r2SCAN predicts that SrMgAg (space group P-62m) has an average Bader volume per Sr atom of 21.9 Å3, an average Bader volume per Mg atom of 15.7 Å3 and an average Bader volume per Ag atom of 46.5 Å3.
r2SCAN predicts that Pd5AgAl6 (space group P2/m) has an average Bader volume per Pd atom of 22.1 Å3, an average Bader volume per Ag atom of 20.3 Å3 and an average Bader volume per Al atom of 7.1 Å3.
r2SCAN+U gives HgCrNpO6 (space group C2/c) an average Bader volume per Hg atom of 19.8 Å3, an average Bader volume per Cr atom of 6.9 Å3, an average Bader volume per Np atom of 14.6 Å3 and an average Bader volume per O atom of 13.8 Å3.
r2SCAN predicts that Eu3B2S6 (space group C2/c) has an average Bader volume per Eu atom of 19.8 Å3, an average Bader volume per B atom of 4.5 Å3 and an average Bader volume per S atom of 29.2 Å3.
r2SCAN+rVV10 predicts that C16H19BrO3S (space group P-1) has an average Bader volume per C atom of 9.1 Å3, an average Bader volume per H atom of 6.7 Å3, an average Bader volume per O atom of 16.8 Å3, an average Bader volume per S atom of 6.7 Å3 and an average Bader volume per Br atom of 34.3 Å3.
r2SCAN+rVV10 predicts that CaMn2Sb2 (space group P-3m1) has an average Bader volume per Ca atom of 14.9 Å3, an average Bader volume per Mn atom of 16.7 Å3 and an average Bader volume per Sb atom of 40.7 Å3.
r2SCAN predicts that CrPt2Cu (space group P4/mmm) has an average Bader volume per Cr atom of 9.7 Å3, an average Bader volume per Pt atom of 17.8 Å3 and an average Bader volume per Cu atom of 10.6 Å3.
r2SCAN+rVV10 predicts that Sr2SeS (space group P4/mmm) has an average Bader volume per Sr atom of 19.2 Å3, an average Bader volume per Se atom of 39.6 Å3 and an average Bader volume per S atom of 37.4 Å3.